Computed values

Compound  Space group  Case  Method  Result
MgZrRhCu  F-43m  -  LDA  volume 15.6 Å³ per atom
LaRh2Zn3  P6/mmm  uniaxial [1-100] strain of -1%  PBEsol+DMFT  largest lasting moment of a d shell in the paramagnet 0.046 μB; largest instantaneous moment of a d shell 1.072 μB; mass enhancement of the quasiparticles 1.054